Simulation summary

Formula & Space group & Method & Result \\
\hline
ZnBr$_2$ (zinc bromide) & I4$_1$/acd & r²SCAN+rVV10 & EFG V$_{zz}$ (Zn) 0.71 ×10²¹ V/m²; asymmetry parameter of the electric field gradient at Zn 0.94; magnitude of the Zn quadrupole coupling constant 2.09 MHz; highest zero-field quadrupole resonance frequency of the Zn nuclei 0.559 MHz \\
AsCu$_4$La$_2$P$_3$ & P$\bar{4}$m2 & DFT-r2SCAN & Cu–P nearest-neighbor distance 2.31 Å; Cu–As nearest-neighbor distance 2.43 Å; La–Cu nearest-neighbor distance 3.17 Å \\
As$_3$Ca$_5$O$_{14}$ & P6$_3$/m & DFT-r2SCAN & EFG V$_{zz}$ (As) -2.07 ×10²¹ V/m²; asymmetry parameter of the electric field gradient at As 0.39; magnitude of the As quadrupole coupling constant 15.6 MHz; highest zero-field quadrupole resonance frequency of the As nuclei 7.99 MHz \\
Ba$_2$Au$_2$P (barium gold phosphide) & C2/m & r²SCAN+rVV10 & cell volume per atom 29.1 A^3/atom \\
C$_{11}$H$_{11}$ClN$_2$O$_3$ & P$\bar{1}$ & r²SCAN+rVV10 & elastic stiffness constant C$_{44}$ 7.1 GPa; elastic stiffness constant C$_{55}$ 8.3 GPa; elastic stiffness constant C$_{66}$ 3.2 GPa; elastic stiffness constant C$_{14}$ 1.3 GPa; elastic stiffness constant C$_{15}$ 0.8 GPa; elastic stiffness constant C$_{16}$ -1.2 GPa \\
Sc-Al compound ScAl$_2$ & Cmmm & DFT-r2SCAN & spectral extent of optical hyperbolicity 0.00 eV; mean imaginary dielectric constant ε₂ due to interband transitions at wavelengths of 800 to 2500 nm 40 \\
SrZnOTe & Pnma & DFT-r2SCAN & hole effective mass along b 0.18 m_0; hole effective mass along [001] 1.6 m_0; hole effective mass along [100] 2.0 m_0 \\
Ti-Cr-Al compound TiCr$_2$Al$_5$ & I4/mmm & DFT-r2SCAN & E$_{form}$ -0.27 eV/atom \\
Br$_4$Cl$_2$Cs$_2$Se & I4/mmm & r²SCAN+rVV10 & Se–Cl nearest-neighbor distance 2.43 Å; Se–Br nearest-neighbor distance 2.59 Å; Cs–Cl nearest-neighbor distance 3.71 Å \\
Y$_2$ZnPtO$_6$ (yttrium zinc platinum oxide) & P2$_1$/c & DFT-r2SCAN & elastic stiffness constant C$_{11}$ 255 GPa; elastic stiffness constant C$_{12}$ 156 GPa; elastic stiffness constant C$_{13}$ 129 GPa; elastic stiffness constant C$_{22}$ 308 GPa; elastic stiffness constant C$_{23}$ 164 GPa; elastic stiffness constant C$_{33}$ 238 GPa \\
Pt3In2Ge & Cmcm & DFT-r2SCAN & magnitude of the Ge quadrupole coupling constant 28.0 MHz; highest zero-field quadrupole resonance frequency of the Ge nuclei 4.49 MHz \\
Mg6Ir2Pd & P-3m1 & DFT-r2SCAN & imaginary part of the interband dielectric function at 0.5 eV 46; imaginary part of the interband dielectric function at 0.75 eV 52; imaginary part of the interband dielectric function at 1 eV 37; imaginary part of the interband dielectric function at 1.25 eV 28; imaginary part of the interband dielectric function at 1.5 eV 23; imaginary part of the interband dielectric function at 2 eV 15 \\
F$_5$Fe$_6$O$_7$ & P1 & r²SCAN+U & magnetic polarization J 0.060 T \\
Sr-Pt-Cu compound Sr$_4$Pt$_3$Cu & Pmm2 & DFT-r2SCAN & bulk resistivity times mean free path along the axis where the product is largest 44.5 ×10⁻¹⁶ Ω m² \\
Sr-Au-In compound SrAu$_4$In$_5$ & C2/m & DFT-r2SCAN & optical absorption per unit volume of a small spherical particle in water between 400 and 700 nm 17 μm²/μm³; optical absorption per unit volume of a small spherical particle in water between 700 and 1350 nm 3.9 μm²/μm³ \\
ZnAl$_2$Se$_4$ (zinc aluminum selenide) & I$\bar{4}$2m & DFT-r2SCAN & number of 3d electrons per zinc atom in filled states 10; occupied Zn 3d band center relative to the valence band maximum -6.30 eV; number of 3p electrons per aluminum atom in filled states 1.6; number of 4p electrons per selenium atom in filled states 4.7; occupied Se 4p band center relative to the valence band maximum -2.31 eV \\
Sr-Ca-Cu compound SrCa$_3$Cu & P2$_1$/m & DFT-r2SCAN & average atomic basin volume of strontium from Bader analysis 40.8 Å3; average atomic basin volume of calcium from Bader analysis 33.7 Å3; average atomic basin volume of copper from Bader analysis 40.2 Å3 \\
YbMgGe (ytterbium magnesium germanide) & Pnma & DFT-r2SCAN & magnitude of the Ge quadrupole coupling constant 30.8 MHz; highest zero-field quadrupole resonance frequency of the Ge nuclei 5.13 MHz \\
fcc HPd & - & DFT-r2SCAN & spectral reflectance R(λ) at 450 nm 40 %; spectral reflectance R(λ) at 550 nm 50 %; spectral reflectance R(λ) at 633 nm 58 %; spectral reflectance R(λ) at 650 nm 59 % \\
Sc-Co-Ni-Pt compound Sc$_4$CoNi$_2$Pt & R$\bar{3}$m & DFT-r2SCAN & incompressibility 117 GPa \\
KRaUO$_4$ (potassium radium uranium oxide) & I4mm & r²SCAN+U & total magnetic moment per atom 0.00 μB per atom \\
Y10RhCd3 & P63/mmc & DFT-r2SCAN & Y–Rh nearest-neighbor distance 2.78 Å; Y–Cd nearest-neighbor distance 3.11 Å \\
Rh-Pd-Cu compound Rh$_2$PdCu$_9$ & P4/mmm & DFT-r2SCAN & spectral reflectance R(λ) at 450 nm 56 %; spectral reflectance R(λ) at 550 nm 60 %; spectral reflectance R(λ) at 633 nm 64 %; spectral reflectance R(λ) at 650 nm 64 % \\
C$_{38}$H$_{22}$Br$_2$N$_2$O$_6$Zn & P$\bar{1}$ & r²SCAN+rVV10 & number of 2p electrons per nitrogen atom in filled states 3.6; occupied N 2p band center relative to the valence band maximum -4.59 eV; number of 1s electrons per hydrogen atom in filled states 0.7; occupied H 1s band center relative to the valence band maximum -6.08 eV; number of 3d electrons per zinc atom in filled states 10; occupied Zn 3d band center relative to the valence band maximum -4.20 eV \\
C$_8$H$_8$Br$_2$CoN$_4$ & I4$_1$22 & r²SCAN+rVV10 & number of 3d electrons per cobalt atom in filled states 7.3; occupied Co 3d band center relative to the valence band maximum -1.88 eV; number of 2p electrons per carbon atom in filled states 2.4; occupied C 2p band center relative to the valence band maximum -5.79 eV; number of 2p electrons per nitrogen atom in filled states 3.2; occupied N 2p band center relative to the valence band maximum -4.98 eV \\
K2CdPb & Cmcm & DFT-r2SCAN & ratio of bulk modulus to shear modulus 1.70; longitudinal speed of sound 2.43 km/s; shear wave velocity 1.40 km/s; mean acoustic wave velocity 1.55 km/s; Debye temperature 137 K; theoretical minimum κ$_L$ 0.25 W m-1 K-1 \\
Mg-Ir-Au-Zn compound MgIrAuZn & Pmmm & DFT-r2SCAN & electronic DOS at the Fermi energy 0.24 per eV per atom \\
Ba-Ir-Pt-Au compound Ba$_6$IrPtAu$_2$ & R3 & DFT-r2SCAN & electronic DOS at the Fermi energy 0.68 per eV per atom \\
K$_5$EuMo$_4$O$_{16}$ (potassium europium molybdenum oxide) & P2/m & DFT-r2SCAN & local magnetic moment on Eu 5.96 Bohr magnetons \\
AgBr$_2$Cl$_2$Tl$_2$ & Pmm2 & r²SCAN+rVV10 & EFG V$_{zz}$ (Ag) 6.52 ×10²¹ V/m²; asymmetry parameter of the electric field gradient at Ag 0.02; EFG V$_{zz}$ (Br) 31.6 ×10²¹ V/m²; asymmetry parameter of the electric field gradient at Br 0.01; magnitude of the Br quadrupole coupling constant 236 MHz; highest zero-field quadrupole resonance frequency of the Br nuclei 118 MHz \\
Ba$_2$PtSb$_3$ (barium platinum antimonide) & Fmmm & r²SCAN+rVV10 & spectral reflectance R(λ) at 450 nm 45 %; spectral reflectance R(λ) at 550 nm 43 %; spectral reflectance R(λ) at 633 nm 46 %; spectral reflectance R(λ) at 650 nm 46 % \\
C10H8I2N2Pd & C2/c & r²SCAN+rVV10 shifted to the HSE06 gap & long-wavelength refractive index 2.09; high-frequency relative permittivity 4.35; refractive index at a wavelength of 589 nm 2.24; long-wavelength birefringence 0.548; birefringence at 589 nm 0.667; optical absorption edge at 1 μm⁻¹ (direct transitions only) 2.77 eV \\